DFT results

According to HSE06 on r²SCAN geometries, a Ga atom (bonded to 4 O; 3.44 Å from the defect) at an O vacancy holding one H (charge -1; as H on metal; the missing O was bonded to 2 In and 2 Ga; nearest metals In at 1.6 Å, In at 2.1 Å, Ga at 2.2 Å, Ga at 2.3 Å and Zn at 3.4 Å) in amorphous 2:3:1 indium-gallium-zinc oxide (remark: such values missed their lab check; a learned potential made the glass; metals trap two of the electrons, and in HSE06 such forms are almost never as stable as charge +1) has a quadrupole coupling C_Q of ⁷¹Ga of -20.6 MHz.
According to harmonic transition-state theory on r²SCAN+rVV10//rev-vdW-DF2, the reaction CH3CH2OH* → CH2CH2OH* + H* on Mo(110) precovered with 1.8 CH2CHCHCH2 per nm² (1.12 nm² cell) (remark: the same calculation in rev-vdW-DF2 missed its lab check on clean surfaces' barriers; the layer has a lower arrangement that the search missed; any barrier to entering the layer is left out) has a log10 of the reaction probability per collision from the gas (300 °C, if the layer doesn't block it) of -2.2.
At the DFT-r2SCAN level, a Zn atom (neighbours O at 1.99, 2.08, 2.11 and 2.20 Å; H at 1.62 Å; nearest metal Zn at 3.05 Å; 1.62 Å from the defect) at an O vacancy holding two H (charge 0; as two H on metals; the missing O was bonded to 1 In and 3 Zn; nearest metals Zn at 1.8 Å, In at 1.8 Å, Zn at 2.2 Å, Zn at 2.7 Å and In at 3.2 Å) in amorphous In-Zn oxide (In:Zn = 1:2) (remark: not checked against measurements; a learned potential made the glass; with the core hole its sign may differ) shows an initial-state Zn 1s binding-energy shift (relative to its element's mean in the defect-free film) of 0.26 eV and an initial-state Zn 1s binding-energy shift (relative to the same atom without the defect) of 0.10 eV.
According to r²SCAN+rVV10, the reaction AlMe3 → AlMe2* + Me* (dissociative adsorption) on (0001)-oriented SiO<sub>2</sub> in the α-quartz phase with an uncovered, siloxane-bridged surface (cell area 1.44 nm²) (remark: one edge is a state of the slab's back) has a highest occupied level of the slab (before the step, relative to vacuum) of -8.78 eV and a lowest unoccupied level of the slab (before the step, relative to vacuum) of -2.26 eV.
At the DFT-r2SCAN level, an O atom (bonded to 1 In and 2 Ga; 2.80 Å from the defect) at an O vacancy (charge 0; the missing O was bonded to 1 Ga and 3 Zn; nearest metals Ga at 1.4 Å, Zn at 1.7 Å, Zn at 1.7 Å, Zn at 2.3 Å and Zn at 3.3 Å) in amorphous In-Ga-Zn oxide (In:Ga:Zn = 1:1:2) (remark: such values missed their lab check; a learned potential made the glass) shows a quadrupole coupling C_Q of ¹⁷O of 5.78 MHz and a field-gradient asymmetry η of 0.40.
According to DD-RSH-CAM, Cl on As's site in Al4Sb3As (space group P-43m) (an ordered alloy) has a highest stable charge of 2 e and a lowest stable charge of 0.00 e.
At the DFT-r2SCAN level, vacancy-assisted Ni migration in cubic AuAl<sub>2</sub> (purple plague) (space group Fm-3m, cubic) (substituting for Al, as a complex with a vacant Al site) (remark: this method missed its lab check; an upper bound) shows an activation energy of diffusion at a fixed vacancy concentration of 0.75 eV.
According to DFT-r2SCAN, a single interstitial K atom in a-HfAl<sub>2</sub>O<sub>5</sub> (q = +1, mean over supercells) (remark: a learned potential made the glass) has a Bader charge of K (at the start of migration) of 0.81 e, a net spin moment (at the start of migration) of 0.0 μB, a distance from K to its nearest atom (at the start of migration) of 2.43 Å and a strain energy of the glass (at the start of migration) of 0.38 eV.
At the HSE06-D3(BJ)//r²SCAN+rVV10 level, the reaction SiH2Cl* → SiH2* + Cl* (decomposition of an adsorbed fragment; the group's Cl moves to a surface Si atom that is three or more bonds from its site, and its Si atom bonds to a surface Si atom that is two bonds from its site) at the two atoms of one dimer (Si-SiH2Cl and Si-Cl) on otherwise clean Si(001)-2×1, with one C atom in the nearest like top site that isn't bonded to the site (2.36 nm² cell) (remark: not checked against measurements; the reference surface relaxed to a lower form) shows a reaction energy (to the product, at the best site found) of -0.60 eV.
At the DFT-r2SCAN level, cubic CdTe (cadmium telluride) (space group F-43m, cubic) (under (110)[1-10] shear, all other stress components relaxed) shows a true shear stress (at 21% shear strain) of 1.47 GPa, a true shear stress (at 24.5% shear strain) of 1.63 GPa, a true shear stress (at 28% shear strain) of 1.78 GPa, a true shear stress (at 31.5% shear strain) of 1.91 GPa, a true shear stress (at 35% shear strain) of 2.06 GPa and a true shear stress (at 38.5% shear strain) of 2.24 GPa.
At the PBEsol (partly with r²SCAN force constants) + T-matrix and Boltzmann transport level, substitutional Cr on the Al site in wurtzite aluminum nitride (space group P6<sub>3</sub>mc, hexagonal) (uncharged, 3 unpaired electrons per defect, mean over crystal directions) (remark: the same calculation in r2SCAN missed its lab check; leaves out scattering by the defect's spin or reorientation; from a small supercell, whose images affect the defect strongly; the force constants are rough; sensitive to a small gap between the defect's levels) shows a lattice thermal conductivity at 300 K (1e17 defects/cm³) of 311 W/(m K), a lattice thermal conductivity at 300 K (1e18 defects/cm³) of 300 W/(m K), a lattice thermal conductivity at 300 K (1e19 defects/cm³) of 240 W/(m K), a lattice thermal conductivity at 300 K (1e20 defects/cm³) of 119 W/(m K) and a lattice thermal conductivity at 300 K (1e21 defects/cm³) of 35.3 W/(m K).
According to DFT-r2SCAN, 4H-SiC (P63mc) doped with 7.6×10²⁰ cm⁻³ Be (1.56% of the Si sublattice) (neutral dopants repeated periodically, hexagonal (h) site with 4 C neighbors, r2SCAN lattice constants of the undoped host, site symmetry 3m) (remark: not checked against measurements; another form is close in energy, and other methods may prefer it) has a mean nearest-neighbor distance of Be of 1.915 Å, a shortest nearest-neighbor distance of Be of 1.807 Å, a longest nearest-neighbor distance of Be of 1.951 Å, a displacement of Be from the lattice site of 0.08 Å, a magnetic moment per dopant of 1.09 μB and a mean nearest-neighbor distance of the replaced atom in the undoped host of 1.888 Å.